First-principles data

When MgGe₂SnO₅ in P3m1 is calculated with rVV10, the ΔEf is -1.51 eV per atom.

We ran PET-OMat-S (machine-learned potential) on SnGe2Se2Te in P3m1 (remark: doubtful: it includes the strain energy of another functional's geometry) and found that its ΔEf is -0.23 eV per atom.

We ran RPBE on Sr₂Ag₅Zn₅ in P6mm (remark: doubtful: it includes the strain energy of another functional's geometry) and found that its ΔEf is -0.19 eV per atom.

We ran SevenNet-l3i5 (machine-learned potential) on FeNi₃B₃ in Cc and found that its ΔEf is -0.28 eV per atom.

When TiTaCSi in R3m is calculated with SCAN (remark: doubtful: it includes the strain energy of another functional's geometry), the ΔEf is -0.59 eV per atom.

When Ti3Co3Ge2Si in P-6 is calculated with RPBE (remark: doubtful: it includes the strain energy of another functional's geometry), the ΔEf is -0.59 eV per atom.

When cristobalite-type BAsO₄ is calculated with rSCAN, the ΔEf is -1.86 eV per atom.

When ScInN₂ in Pmmn is calculated with PET-MAD-S 1.6 (machine-learned potential), the ΔEf is -1.07 eV per atom.

We ran r2SCAN on Cd2SbCl in P3m1 (remark: doubtful: it includes the strain energy of another functional's geometry) and found that its ΔEf is -0.42 eV per atom.

We ran LDA on HfN in P6₃mc and found that its ΔEf is -1.86 eV per atom. As measured, HfN (B1, Fm-3m) has a formation enthalpy of -88.2 kcal/mol (298 K).

When YAlO3 in Cm is calculated with PBE, the ΔEf is -3.07 eV per atom. In experiments on YAlO3 (perovskite, Pnma), the formation enthalpy is -1813.4 kJ/mol (298 K).

When YC₂ in I4/mmm is calculated with PBEsol, the ΔEf is 1.46 eV per atom. Measurements on YC2 (tetragonal, I4/mmm) find a formation enthalpy of -113 kJ/mol (298 K).

We ran PBE on Ta₅CrN₆ in P3̄1m and found that its ΔEf is -0.84 eV per atom.

When LiBe₂Ge₂ in P4/nmm is calculated with PBE, the ΔEf is 0.01 eV per atom.

When Pd₄GeSi₃ in Pm is calculated with WC (remark: doubtful: it includes the strain energy of another functional's geometry), the ΔEf is -0.57 eV per atom.

We ran PBEsol on SrCaZrMoO₆ in Pmmm and found that its ΔEf is -2.86 eV per atom.

When TaNbO₄ in P2₁/c is calculated with r2SCAN, the ΔEf is -2.83 eV per atom.

When FeMnB in Fmmm is calculated with MACE-MPA-0 (machine-learned potential), the ΔEf is -0.35 eV per atom.

When AlBNP in R3m is calculated with PBEsol, the ΔEf is -0.38 eV per atom.

We ran MACE-MPA-0 (machine-learned potential) on Ca₃PTaO₇ in I4mm (remark: doubtful: it includes the strain energy of another functional's geometry) and found that its ΔEf is -2.66 eV per atom.

When Cu₂GaAlS₄ in I4̄ is calculated with PET-OMat-S+D3(BJ) (machine-learned potential), the ΔEf is -0.76 eV per atom.

When WO₃ in Pbca is calculated with r2SCAN, the ΔEf is -2.31 eV per atom. Experimentally, WO3 (P21/c) has a formation enthalpy of -195.7 kcal/mol (298 K).

When TiMoRu₂ in P4/mmm is calculated with PBE, the ΔEf is -0.26 eV per atom.

We ran rev-vdW-DF2 on In3Au5O4 in Cm and found that its ΔEf is -0.23 eV per atom.

We ran PBE on Au₇GeSi in P3m1 and found that its ΔEf is 0.09 eV per atom.

We ran PET-OMat-S (machine-learned potential) on In₃Ga₃Al₂P₈ in P3m1 and found that its ΔEf is -0.37 eV per atom.

When Li₄Tl₂CSe in R3̄m is calculated with rev-vdW-DF2 (remark: doubtful: it includes the strain energy of another functional's geometry), the ΔEf is 0.04 eV per atom.

We ran r2SCAN on Zr₂GeSiO₈ in Imm2 and found that its ΔEf is -2.92 eV per atom.

We ran WC on RuNi2Cu in R3m (remark: doubtful: it includes the strain energy of another functional's geometry) and found that its ΔEf is 0.16 eV per atom.

When TiHf in R3̄m is calculated with r2SCAN (remark: doubtful: it includes the strain energy of another functional's geometry), the ΔEf is 0.15 eV per atom.

When CaSc₂ZrO₆ in R32 is calculated with PBEsol, the ΔEf is -3.35 eV per atom.

When CaMnBi₂ in P4/nmm is calculated with PBEsol, the ΔEf is -0.28 eV per atom.